First-principles data

According to G0W0@ωB97X-D3(BJ)//ωB97X-D3(BJ), gaseous IrCp(OH2) (name: aqua(cyclopentadienyl)iridium) (remark: not checked against measurements; a ground state's spin is unsure) has an ionization energy of occupied level 13, counted from the highest, degenerate levels grouped of 13.5 eV, an ionization energy of occupied level 14, counted from the highest, degenerate levels grouped of 14.6 eV, an ionization energy of occupied level 15, counted from the highest, degenerate levels grouped of 16.7 eV, an ionization energy of occupied level 16, counted from the highest, degenerate levels grouped of 17.2 eV, an ionization energy of occupied level 17, counted from the highest, degenerate levels grouped of 17.6 eV and an ionization energy of occupied level 18, counted from the highest, degenerate levels grouped of 20.4 eV. At the PBE0-D3(BJ)//ωB97X-D3(BJ) level, the gas-phase ligand exchange Sc(N(CH3)2)3 + Si2H6 → ScH(N(CH3)2)2 + CH3N(CH3)SiH2SiH3 (remark: not checked against measurements) shows a heat of reaction ΔH at 298 K of 60.2 kJ mol⁻¹. According to HISS, V_O near the interface of orthorhombic Hf0.5Zr0.5O2 with its (100) face on amorphous Al2O3 (2.1 Å into the orthorhombic Hf0.5Zr0.5O2 from interface 1, total charge +1, reaction: H in the O vacancy → the vacancy + H on a nearby anion) (remark: one path at one site in one model; the end is hardly a minimum; not checked against measurements) has a reverse barrier of 0.03 eV and an energy of reaction (final minus initial state) of 3.08 eV. According to optB88-vdW//rev-vdW-DF2, adsorbed Si3H8 on a CoSi(100) surface terminated by cobalt and silicon and already carrying 2.6 acetylacetonate ligands per square nanometer (1.56 nm² cell, acac: acetylacetonate) (remark: the same calculation in rev-vdW-DF2 missed its lab check on clean surfaces; an adsorbate has partly split; it may split as it lands; an adsorbed state may be short-lived; the clean surface's cell may differ in width) has an adsorption energy relative to that on the clean surface (positive = destabilized) of 1.74 eV. At the r²SCAN+rVV10 level, a C atom (in C5H3F6O2; bonded to H, O and 2 C) of reacted hexafluoroacetylacetone (enol) (turned into C5H3F6O2 (with H from the slab, on Si)) on H–Si(110) (one Si–H bond per top-layer atom) (surface coverage 0.80 nm⁻²) (remark: other products may be lower) shows a C–H bond length of 1.10 Å, a C–O bond length of 1.43 Å, a minimum C–C bond length of 1.50 Å, a length of the longest carbon–carbon bond of 1.53 Å and a height above the topmost non-hydrogen atom of the adsorbate-free surface of 2.7 Å. According to HSE06, Pd migration by the interstitial mechanism in rutile SnO2 [P42/mnm] (path: the lowest for long-range travel along one line, charge +2) (remark: not checked against measurements) has a lowest principal component of the activation elastic dipole tensor, transition state minus the orientation average of the ground state (positive if the crystal expands) of -2.3 eV, a middle principal value of the elastic dipole difference between the transition state and the orientational average of the ground state, positive for expansion of 0.7 eV and a maximum eigenvalue of the elastic dipole difference P_saddle − ⟨Pgs⟩, with ⟨ ⟩ the average over orientations (positive = expansive) of 0.7 eV. According to transition-state theory with Eckart tunneling on CCSD(T)//ωB97X-D3(BJ), the gas-phase abstraction SiH(CH3)3 + Cl → SiH(CH2)(CH3)2 + HCl (remark: this method's rates of abstraction were about tenfold off measurements) has a log₁₀ of the second-order rate constant (cm³ molecule⁻¹ s⁻¹) in the infinite-pressure limit at 100 °C of -11.1, a log₁₀ of the second-order rate constant (cm³ molecule⁻¹ s⁻¹) in the infinite-pressure limit at 200 °C of -11.2, a log₁₀ of the second-order rate constant (cm³ molecule⁻¹ s⁻¹) in the infinite-pressure limit at 300 °C of -11.2 and a log₁₀ of the second-order rate constant (cm³ molecule⁻¹ s⁻¹) in the infinite-pressure limit at 400 °C of -11.2. According to r²SCAN+rVV10//rev-vdW-DF2, RuCp2 adsorbed on Ru(10-15) precovered with 8.9 CO per nm² (slab area 1.69 × 10⁻¹⁴ cm² per cell) (remark: the same calculation in rev-vdW-DF2 missed its lab check on clean surfaces; an adsorbate's ring lies on the surface, and has nearly left its metal) has an adsorbate binding energy (negative = attractive) of -2.33 eV. According to r²SCAN ΔSCF, the H–vacancy complex (H_{i}–Va_{O}) in hafnon (hafnium orthosilicate) (charge +1, atom: Si with 1 H at 1.52 Å and 3 O at 1.61 Å, 1.5 Å from the defect) (remark: such values missed their lab check; the H fills the vacancy; the frozen core may make Si's shifts 10 to 20% too large) has a ΔEB(Si 2p) relative to the perfect crystal of 0.42 eV, a Si 2p BE shift due to initial-state effects, relative to the perfect lattice of 0.57 eV and a screening contribution to the Si 2p binding-energy shift with respect to the pristine crystal of -0.15 eV. According to r²SCAN, a Ga atom (bonded to 4 O; 3.55 Å from the defect) at an O vacancy holding one H (charge +1; as H on metal; the missing O was bonded to 2 In and 2 Ga; nearest metals Ga at 1.9 Å, In at 2.3 Å, Ga at 2.5 Å, In at 2.8 Å and Ga at 3.6 Å) in amorphous phase of In-Ga-Zn-O with 2:3:1 cation stoichiometry (remark: such values missed their lab check; a learned potential made the glass) has a C_Q (e²qQ/h) of ⁷¹Ga of -17.5 MHz and an EFG asymmetry parameter η of 0.69. According to HSE06 ΔSCF on r²SCAN+rVV10 geometries, a surface Ge atom (bonded to 3 Ge, and to Ti of the adsorbate; 0.3 Å below the adsorbate-free surface's top heavy atom) beside intact adsorbed Ti(NMe2)4 on bare (100)-oriented germanium surface with asymmetric dimers in a primitive (2×2) pattern (surface coverage 0.78 nm⁻²) (remark: its lab check passed, but had no case like this; a 3p hole stands in for the 3d one) has a Ge 3d5/2 core ionization energy (relative to the vacuum level of the surface with no adsorbate, calibrated using one experimental peak) of 33.27 eV and a Ge 3d5/2 binding energy shift relative to the substrate peak of -0.55 eV. At the r²SCAN on HSE06 geometries level, the vacancy–Hf complex (Va_{Al}–Hf_{Al}) in aluminium nitride (charge +1, spin 3/2, about Cs symmetry, nucleus: Hf with 4 N at 1.96 to 2.07 Å, part of the defect, 4.47 Å from the atom with the most spin) (remark: the ground state is unsure) shows a N↑ − N↓ in the atom's Voronoi cell of -0.004 electrons. According to LDA, Ca-doped wurtzite ZnO with Ca on 25% of cation sites ((0001) film, -2% epitaxial strain, one Zn36Ca12O48 SQS supercell) (remark: not checked against measurements) has an ε11^S (static, ⊥ c) of 8.46 and a static dielectric constant along c at fixed strain of 9.57. At the r²SCAN level, Ga vacancy near the interface of coherently strained Al0.25Ga0.75N on GaN(0001) (in GaN, 1.0 Å from interface 1 (GaN (0001), Ga face, against Al0.25Ga0.75N), 4 N neighbours) (remark: one site in one model; the same calculation in HSE06 missed its lab check) shows an effective Hubbard correlation energy U of the defect at charge -1 of 0.39 eV and an effective Hubbard correlation energy U of the defect at charge -2 of 0.41 eV. According to RPBE//rev-vdW-DF2, cyclo[C(CH2CH3)(SiI2)CHCHCHCH]* + * → cyclo[C(CH2CH3)(SiI)CHCHCHCH]* + I* on CoSi2(110) (Co/Si-terminated) (remark: not checked against measurements) has a reaction energy at infinite separation of the adsorbed species of -0.42 eV. According to r²SCAN+rVV10//rev-vdW-DF2, adsorbed HCOOH on the rhodium (111) surface already bearing 1.9 methylcyclopentadienyl groups per square nanometer (slab area 1.57 × 10⁻¹⁴ cm² per cell) (remark: the same calculation in rev-vdW-DF2 missed its lab check on clean surfaces; the slab's lower magnetic state isn't used) has an adsorbate binding energy (negative = attractive) of -0.80 eV. According to r²SCAN molecular dynamics, a recoiling As atom in aluminium arsenide [#216] (E_recoil = 17.2 eV, single run, T = 0 K, N = 144 atoms, CN = 4 (Al), PKA direction [0.75 0.4 1], 54° off the PKA→Al bond vector, impact parameter b = 1.4 Å to As 3.8 Å ahead) has a number of Al lattice sites left unoccupied of 0.00, a number of As lattice sites left unoccupied of 1, a final N_int + N_off-site + N_antisite of 2, a number of replacement atoms (excluding antisites) of 0.00 and a final PKA displacement of 5.6 Å. At the r²SCAN level, cleavage through a sheet of Bi on Cu sites in the (111) plane of copper [#225] (6.03 Bi atoms/nm² (1 per 3 primitive surface cells), charge-neutral supercell, cleaved between atomic layers 2.06 Å apart) (remark: the guests by themselves already part the crystal) shows a normal traction Tn at rigid opening δ = 2.2 Å of 1.66 GPa. At the B3LYP-D4/C-PCM level, the fourth transition state in the aqueous cleavage of the Si-Si bond of SiF3-SiH2F (a cluster model of silicon) by F⁻ (3 further explicit waters, etchant at 1 mol/L, associative path; at this point: 2 H transfers) shows a length of the Si–Si bond to the leaving group of 5.370 Å and a magnitude of the imaginary wavenumber of 744 cm^-1. According to optB88-vdW//rev-vdW-DF2, adsorbed N2H4 on Ir(211) bearing 1.6 preadsorbed 1,1,1,5,5,5-hexafluoroacetylacetonate (hfac) groups per nm² (1.82 nm² cell, hfac: hexafluoroacetylacetonate) (remark: the same calculation in rev-vdW-DF2 missed its lab check on clean surfaces; the clean surface's cell may differ in width) has an adsorption energy relative to that on the clean surface (positive = destabilized) of -0.67 eV. At the r²SCAN+rVV10 on rev-vdW-DF2 geometries level, an ordered monolayer of the phosphonic acid C11H23O3P (R-PO(OH)2 → RPO3H* + ½ H2, R = undec-10-enyl) on pristine Pt(111) (Γ = 5 molecules nm⁻², 1/cell) (remark: this kind of calculation missed its lab check; such changes were mostly too negative; includes a rearrangement of the surface) shows a coating-induced work function change of -1.86 eV. At the PBEsol on HSE06 geometries level, a Cd atom occupying a Ge lattice site (Cd_{Ge}) in rutile germanium oxide (charge -1, spin 1/2, about D2h symmetry, nucleus: O with 2 Ge at 1.79 Å and 1 Cd at 2.11 Å, 2.11 Å from the atom with the most spin, mean of 2 alike) (remark: the sign means little, as η is near 1) shows a ¹⁷O quadrupole coupling constant of 6.54 MHz. According to HSE06 ΔSCF on r²SCAN geometries, a Ga atom (neighbours O at 1.89, 1.90, 1.94, 2.03, 2.14 and 2.35 Å; nearest metal Ga at 2.84 Å; 2.49 Å from the defect) at interstitial H (charge +1; as a hydroxyl; nearest metals Ga at 2.3 Å, Ga at 2.5 Å, Ga at 2.5 Å, Ga at 2.7 Å and Ga at 3.2 Å) in In-Ga-O in the amorphous phase (In:Ga at. ratio 1:5) (remark: not checked against measurements; a learned potential made the glass; without the cell's charged background, about 0.2 eV higher per unit of positive charge) has a XPS chemical shift ΔEb of the Ga 2p level relative to its mean in the defect-free film of 0.25 eV. According to r²SCAN+rVV10, a single Mg adatom on the Au(111) surface has an energy change on swapping places with a surface atom of -0.324 eV. At the r²SCAN level, an O vacancy holding one H (charge +1) in In-Ga-O in the amorphous phase (In:Ga at. ratio 3:1) (remark: not checked against measurements; a learned potential made the glass; without the cell's charged background, about 0.2 eV higher per unit of positive charge; with the core hole its sign may differ; some sites aren't minima in HSE06; some sites include a lasting rearrangement of the glass) shows an initial-state O 1s ⟨EB(with defect) − EB(without defect)⟩ over the same O atoms within 4 Å of the defect (average of 24 sites) of 0.10 eV, an initial-state O 1s ⟨EB(with defect) − EB(without defect)⟩ over the same O atoms within 4 Å of the defect (minimum of 24 sites) of -0.03 eV and a ΔBE(O 1s) (initial state, with defect minus without for the same atoms, mean over O at r ≤ 4 Å from the defect, max over 24 sites) of 0.24 eV. According to HSE06 on r²SCAN geometries, an In atom (bonded to 6 O; 3.63 Å from the defect) at an O vacancy (charge +2; the missing O was bonded to 2 In and 2 Ga; nearest metals Ga at 2.3 Å, In at 2.4 Å, Ga at 2.4 Å, In at 2.4 Å and Ga at 3.3 Å) in In-Ga-O in the amorphous phase (In:Ga at. ratio 1:2) (remark: such values missed their lab check, which had only other elements; a learned potential made the glass) has a nuclear quadrupole interaction constant C_Q(¹¹⁵In) of -341 MHz. At the HSE06 ΔSCF on r²SCAN+rVV10 geometries level, an N atom (in C12H33HfN4; bonded to 2 C and Hf; N-C 1.45 to 1.46 Å, N-Hf 2.07 Å; one of 2 alike) of reacted Hf(NEtMe)4 (turned into C12H33HfN4 (with H from the slab, on O)) on hydroxylated cubic bixbyite In2O3(111) (3.4 bridging OH/nm²) (surface coverage 0.56 nm⁻²) (remark: not checked against measurements; other products may be lower) shows a binding-energy offset of the N 1s photoemission line from that of N bonded to one Hf and 2 C in Hf(NMeEt)4 gas of -0.53 eV. According to r²SCAN, C-doped BP (F-43m, 6.25% of P sites substituted, 2.7×10²¹ cm⁻³) (periodically repeated neutral dopants, lattice constants fixed at the undoped r2SCAN values, no SOC) (remark: not checked against measurements) has a Fermi level depth below the valence band maximum (undoped host, rigid-band approximation, same hole concentration) of 0.552 eV and a rigid-band density of states at the Fermi level of the undoped host at the same hole concentration of 7.8e+21 per eV per cm³. At the r²SCAN with HSE06 band edges level, a vanadium atom occupying a Ga lattice site in ordered Ga0.125Al0.875N [#8] (ordered alloy) (remark: this method missed its lab check on levels) shows a zero-phonon line (ZPL) for electron capture at q = +1 of 2.67 eV, a relaxation energy E_rel (electron capture, initial charge +1) of 0.72 eV, an average phonon energy ⟨ħω⟩ for electron trapping at a defect of charge +1 of 92 meV, a lower bound on the electron–phonon coupling strength (Huang–Rhys S) for electron capture at defect charge +1 of 7.9, a classical energy barrier to non-radiative electron capture by the defect in charge state +1 of 1.31 eV and a spectral width of the emission at T = 300 K (e⁻ capture, initial q = +1) of 0.62 eV. According to HISS, a Sb atom occupying a Ga lattice site (Sb_{Ga}) in β-gallia [#12] (Ga site in a shell of 6 O, mean radius 2.00 Å, charge states +2 and +1 with net moments of 0 μB and 1 μB respectively) (remark: one charge is never the lowest (negative U); such values missed their lab check) has a ΔE_rel at q = +2, initial geometry q = +1 of 1.70 eV, a Huang–Rhys factor S for relaxation in charge state +2 from the geometry of charge state +1 of 29, an effective vibrational energy ħΩ of the charge +2 state along the +2/+1 configuration coordinate of 56 meV and an effective vibrational energy ħΩ of the charge +1 state along the +2/+1 configuration coordinate of 45 meV. At the ωB97M-V//ωB97X-D3(BJ) level, the oxidative addition reaction W(CO)5 + SiH4 → WH(SiH3)(CO)5 in the gas phase (remark: this method missed its lab check on transition metals' reaction enthalpies; the bond is only partly broken in the product) shows a reaction free energy ΔG at 300 °C and 1 bar of -15.1 kJ mol⁻¹ and a reaction free energy ΔG at 400 °C and 1 bar of -1.7 kJ mol⁻¹. At the ωB97M-V/C-PCM//B3LYP-D4 level, wet-chemical oxidation by aqueous HO2⁻ of the Si-H bond in SiH(OH)2-H (3 additional explicit water molecules, 1 M etchant, stepwise oxidation) (remark: this method missed its lab check; the change with temperature is unreliable; probably too high, as this functional overestimates saddles with a long O-O bond) shows a log10 of the pseudo-first-order Eyring rate constant per bond in s⁻¹ at 80 °C and 1 mol/L etchant of 3.4.